First-principles data

Formula & Symmetry & Functional & Exfoliation energy (E$_{exf}$) [meV Å⁻²] & Exfoliation energy E$_{exf}$ (dispersion term omitted) [meV Å⁻²] \\
\hline
BiTe$_3$ & C2 & r2SCAN+rVV10 & 20.4 & 5.5 \\
CrBrCl$_2$ & C2/m & r2SCAN+rVV10 & 13.3 & 2.3 \\